Computed values

| formula | space group | system | theory | remark | result |
|---|---|---|---|---|---|
| high quartz (silicon(IV) oxide) | - | +1.5% biaxial strain in the (10-10) plane | DFT-PBE | - | ΔE vs. the undeformed cell 4.067 meV/atom; mean in-plane stress (negative in compression) 3.097 GPa |
| orthorhombic magnesium silicon nitride | - | +2.25% shear strain between [010] and [001] | PET-OMat-S (machine-learned potential) | - | ΔE vs. the undeformed cell 2.124 meV/atom; shear stress τ 2.788 GPa |
| Zn2Te3O8 | C2/c, monoclinic | +3% biaxial strain in the (001) plane | DFT-PBEsol | - | ΔE vs. the undeformed cell 7.442 meV/atom; mean in-plane stress (negative in compression) 2.708 GPa |
| rock-salt NaF | Fm-3m | +2% uniaxial strain along [110], other dimensions held | vdW-DF-cx | - | ΔE vs. the undeformed cell 1.190 meV/atom; uniaxial tensile stress (negative in compression) 1.514 GPa |
| hafnium zirconate | Pc, monoclinic | -0.5% biaxial strain in the (001) plane | DFT-PBE | - | ΔE vs. the undeformed cell 0.741 meV/atom; mean in-plane stress (negative in compression) -2.110 GPa |
| Mo4S5Se3 | P3m1, trigonal | +2% biaxial strain in the (0001) plane, other dimensions held | PBE+D3(BJ) | - | ΔE vs. the undeformed cell 11.44 meV/atom; mean in-plane stress (negative in compression) 4.845 GPa |
| 33R-carborundum | - | -3% uniaxial strain along [1-100] | PET-OMat-S (machine-learned potential) | - | ΔE vs. the undeformed cell 13.72 meV/atom; uniaxial tensile stress (negative in compression) -14.03 GPa |
| AgInAsCl | P3m1, trigonal | +2% biaxial strain in the (0001) plane | r²SCAN+rVV10 | - | ΔE vs. the undeformed cell 5.279 meV/atom; mean in-plane stress (negative in compression) 1.568 GPa |
| Zn7S5Se2 | I-4m2 | +2.25% shear strain between [001] and [100] | PET-OMAD-S+D3(BJ) (machine-learned potential) | - | ΔE vs. the undeformed cell 1.358 meV/atom; shear stress τ 0.993 GPa |
| Ge3Si3N8 | P-6 | +2.4% biaxial strain in the (0001) plane, other dimensions held | DFT-PBEsol | - | ΔE vs. the undeformed cell 20.07 meV/atom; mean in-plane stress (negative in compression) 11.28 GPa |
| scandium orthotantalate | I-4m2, tetragonal | +3% uniaxial strain along [100], other dimensions held | DFT (r2SCAN) | doubtful | ΔE vs. the undeformed cell 13.28 meV/atom |
| SrMnSbF | P4/nmm | +1.5% biaxial strain in the (001) plane, other dimensions held | PET-OMat-S (machine-learned potential) | doubtful: it relaxed to a cell whose proportions differ from the given one's by over 8% | ΔE vs. the undeformed cell 4.247 meV/atom; mean in-plane stress (negative in compression) 1.808 GPa |
| MoSSe | P-6m2, hexagonal | +5.4% shear strain between [1-100] and [11-20] | SevenNet-0+D3(BJ) (machine-learned potential) | - | ΔE vs. the undeformed cell 6.607 meV/atom; shear stress τ 2.119 GPa |
| CoNi2Cu2 | R-3m, rhombohedral | -0.5% biaxial strain in the (10-10) plane | EAM (force field) | - | ΔE vs. the undeformed cell 0.482 meV/atom; mean in-plane stress (negative in compression) -1.363 GPa |
| MgCu2SnTe4 | I-4, tetragonal | -1.5% uniaxial strain along [001] | SCAN | - | ΔE vs. the undeformed cell 0.865 meV/atom; uniaxial tensile stress (negative in compression) -0.552 GPa |
| SrMg2CO | P3m1, trigonal | -0.8% biaxial strain in the (10-10) plane | DFT-PBEsol | - | ΔE vs. the undeformed cell 0.910 meV/atom; mean in-plane stress (negative in compression) -1.129 GPa |